First-principles data

Crystal & Space group & System & Functional & Result \\
\hline
Pa3Tc2RhSn3 & P-62m & - & DFT (r2SCAN) & calculated E$_{g}$ 0.00 eV \\
intermetallic Mg$_{2}$ZnGa$_{4}$ & I4/mmm & (301)-oriented surface & DFT (r2SCAN) & E$_{vac}$ − E$_{F}$ 4.05 eV \\
aluminum tin oxide Al$_{2}$SnO$_{5}$ & P2/m & - & hybrid DFT (HSE06) & calculated minimum direct energy gap 5.25 eV; calculated SOC-corrected band gap 4.82 eV \\
calcium lanthanum telluride CaLa$_{2}$Te$_{4}$ & I-42d & - & r2SCAN+rVV10 & phonon thermal conductivity κ$_{ph}$ in the direction where it is highest, from the Boltzmann equation with r2SCAN at 300 K 1.01 W/(m K) \\